We ran r²SCAN on HSE06 geometries on a silicon–beryllium defect pair (Si_B–Be_B) in hexagonal boron nitride (at the measured lattice, charge +1, spin 1/2, about C1 symmetry, nucleus: N with 3 B at 1.42 to 1.45 Å, 2.45 Å from the atom with the most spin) (remark: in a test radical the isotropic part was over 25% off the all-electron value) and found that its ¹⁴N isotropic hyperfine coupling constant is 2.50 MHz and its axial part b of the ¹⁴N hyperfine interaction (A∥ = a_iso + 2b) is 2.34 MHz.

We ran PBEsol on HSE06 geometries on selenium at the nitrogen position (Se_N) in beta-trisilicon tetranitride (P6_3/m) (charge +2, spin 1/2, on the N site with 3 Si at a mean 1.73 Å, about C3h symmetry, nucleus: N with 3 Si at 1.78 Å, 2.75 Å from the atom with the most spin, mean of 2 alike) and found that its ¹⁴N isotropic hyperfine coupling constant is 14.6 MHz, its axial part b of the ¹⁴N hyperfine interaction (A∥ = a_iso + 2b) is 9.30 MHz, its CQ(¹⁴N) is -0.94 MHz and its Voronoi atomic spin population ρ is 0.180 electrons.

We ran HSE06 on a vacancy–magnesium defect pair (V_Al–Mg_Al) in 2H-aluminium nitride (charge -1, spin 3/2, about Cs symmetry, nucleus: N with 3 Al at 1.84 Å, 3.23 Å from the atom with the most spin) and found that its ¹⁴N isotropic hyperfine coupling constant is 9.40 MHz, its axial part b of the ¹⁴N hyperfine interaction (A∥ = a_iso + 2b) is 5.47 MHz, its CQ(¹⁴N) is 2.02 MHz, its EFG asymmetry parameter η is 0.00, its Voronoi atomic spin population ρ is 0.348 electrons and its spin-up minus spin-down s occupation in the atom's PAW sphere is 0.014 electrons.

We ran PBEsol on HSE06 geometries on a calcium–beryllium defect pair (Ca_Ga–Be_Ga) in wurtzite gallium mononitride (P6_3mc) (charge -1, spin 1/2, about C1 symmetry, nucleus: N with 1 Be at 1.80 Å, 2 Ga at 1.96 to 1.98 Å and 1 Ca at 2.25 Å, with the most spin) and found that its ¹⁴N isotropic hyperfine coupling constant is 20.8 MHz, its axial part b of the ¹⁴N hyperfine interaction (A∥ = a_iso + 2b) is 27.0 MHz, its CQ(¹⁴N) is 2.36 MHz and its Voronoi atomic spin population ρ is 0.580 electrons.

We ran r²SCAN on HSE06 geometries on a phosphorus–carbon defect pair (P_Si–C_N) in sinoite (disilicon dinitride oxide) (charge -1, spin 1/2, about C1 symmetry, nucleus: N with 2 Si at 1.72 to 1.73 Å and 1 P at 1.74 Å, 1.74 Å from the atom with the most spin) (remark: this charge is never the stable one; in a test radical the isotropic part was over 25% off the all-electron value) and found that its ¹⁴N isotropic hyperfine coupling constant is 26.3 MHz and its axial part b of the ¹⁴N hyperfine interaction (A∥ = a_iso + 2b) is 1.50 MHz.

We ran DD-PBE0 on HSE06 geometries on N on C's site next to Ti on Si's site in 4H-SiC (P63mc) (4H polytype, charge 0, spin 1/2, on the hexagonal site of C and the quasi-cubic site of Si, about Cs symmetry, nucleus: N with 3 Si at 1.83 Å and 1 Ti at 2.11 Å, part of the defect, 2.11 Å from the atom with the most spin) and found that its ¹⁴N isotropic hyperfine coupling constant is -1.61 MHz, its axial part b of the ¹⁴N hyperfine interaction (A∥ = a_iso + 2b) is 0.82 MHz, its CQ(¹⁴N) is -1.88 MHz and its Voronoi atomic spin population ρ is 0.030 electrons.

We ran HSE06 on N on O's site next to N on O's site in HfSiO4 (I41/amd) (charge -1, spin 1/2, about C1 symmetry, nucleus: N with 1 Si at 1.65 Å and 2 Hf at 2.03 to 2.19 Å, part of the defect, 2.74 Å from the atom with the most spin) (remark: this charge is never the stable one) and found that its ¹⁴N isotropic hyperfine coupling constant is 11.8 MHz, its axial part b of the ¹⁴N hyperfine interaction (A∥ = a_iso + 2b) is 7.65 MHz, its CQ(¹⁴N) is 1.17 MHz, its EFG asymmetry parameter η is 0.55, its Voronoi atomic spin population ρ is 0.148 electrons and its spin-up minus spin-down s occupation in the atom's PAW sphere is 0.006 electrons.